Simulation summary

Calculations on SrIrRhSe6 (space group P312, no. 149) with MACE-MPA-0 (machine-learned potential) yield an elastic modulus C44 of 20.22 GPa, a Poisson's ratio (Voigt–Reuss–Hill average) of 0.352, a longitudinal acoustic velocity (polycrystalline average) of 3.508 km s⁻¹, a polycrystalline shear wave velocity of 1.677 km s⁻¹ and an elastic Debye temperature θD of 194.5 K.